DFT results

DFT-PBEsol gives the (100) surface of neighborite (sodium magnesium fluoride) (5.5 Å film) an EA of 1.93 eV.

PBE0@PBE gives the (11-20) surface of Sr<sub>2</sub>F<sub>3</sub>Cl (R3m, rhombohedral) (8.3 Å film) an EA of 0.84 eV.

DFT-HSE06 gives the (11-20) surface of LiNbO2 (P63/mmc) (4.3 Å film) an EA of 2.60 eV.

DFT-r2SCAN predicts that the (100) surface of ordered In<sub>0.8</sub>Al<sub>0.2</sub>As (I-4m2, tetragonal) (8.5 Å film) has an EA of 3.89 eV.

RPBE gives a two-dimensional (2D) nanosheet of WSSe (P-3m1, trigonal) (1 layer) (remark: doubtful) an EA of 3.12 eV.

PBE+D3(BJ) predicts that a sheet of MoSeTe (R3m) (3 layers) (remark: doubtful) has an EA of 3.41 eV.

DFT-r2SCAN predicts that the (010) surface of Na2Ag3Cl5 (C2/m) (3.9 Å film) has an EA of 2.62 eV.

DFT-PBE predicts that the (010) surface of YSc2N3 (Immm) (4.6 Å film) has an EA of 2.54 eV.

HSE06@PBE gives the (010) surface of SnGeSi4 (Imm2) (6.0 Å film, hydrogen-capped) an EA of 3.17 eV.

DFT-r2SCAN gives the (100) surface of hafnium oxide (P4<sub>2</sub>/nmc, tetragonal) (3.6 Å film) an EA of 2.14 eV. When HfO2 (phase not stated) is measured, the electron affinity is 2.5 eV.

r²SCAN+D3(BJ) gives a two-dimensional (2D) nanosheet of WMoS<sub>2</sub>Se<sub>2</sub> (Pm, monoclinic) (2 layers) an EA of 4.08 eV.

DFT-PBEsol gives the (010) surface of ordered Zr<sub>0.5</sub>Hf<sub>0.5</sub>O<sub>2</sub> (P2<sub>1</sub>/m, monoclinic) (5.2 Å film) an EA of 2.41 eV.